{"formula": "CuAgAl2O4", "sg": "R-3m, no. 166", "case": "2 + 2 superlattice", "xc": "optB86b-vdW", "remark": "doubtful: it includes the strain energy of another functional's geometry", "formation energy [eV/atom]": -2.23}
{"formula": "EuAuAs", "sg": "P63/mmc, no. 194", "xc": "GGA-PBEsol", "formation energy [eV/atom]": -0.96}
{"formula": "Ti4Fe2IrRh", "sg": "P4/mmm, no. 123", "case": "1 + 1 superlattice", "xc": "LDA", "remark": "doubtful: it includes the strain energy of another functional's geometry", "formation energy [eV/atom]": -0.65}
{"formula": "Nb2Ru3Ge2", "sg": "R3m, no. 160", "xc": "TM", "remark": "doubtful: it includes the strain energy of another functional's geometry", "formation energy [eV/atom]": -0.45}
{"formula": "NbTaGa", "sg": "P63/mmc, no. 194", "xc": "GGA-PBEsol", "formation energy [eV/atom]": -0.20}
{"formula": "Zn4Ga2MgAl", "sg": "C2/m, no. 12", "case": "2 + 2 superlattice", "xc": "r²SCAN", "formation energy [eV/atom]": 0.04}
{"formula": "BaPt2CuAgAu", "sg": "Pma2, no. 28", "case": "2 + 2 superlattice", "xc": "HSE", "formation energy [eV/atom]": -0.39}
{"formula": "Ti8VMo", "sg": "P4/n", "case": "2 + 2 superlattice", "xc": "PET-MAD-S 1.6 (machine-learned potential)", "formation energy [eV/atom]": 0.02}
{"formula": "Y4GePTe2", "sg": "Cmmm", "xc": "HSE", "formation energy [eV/atom]": -1.48}
{"formula": "CrCoCuIn", "sg": "P4/nmm, no. 129", "case": "1 + 1 superlattice", "xc": "GGA-PBEsol", "formation energy [eV/atom]": 0.22}
{"formula": "MnFeAl4", "sg": "P4/mmm, no. 123", "xc": "PET-OMat-S (machine-learned potential)", "formation energy [eV/atom]": -0.31}
{"formula": "NbMoB4", "sg": "P6/mmm", "case": "2 + 2 superlattice", "xc": "RPA@r²SCAN", "formation energy [eV/atom]": -0.49}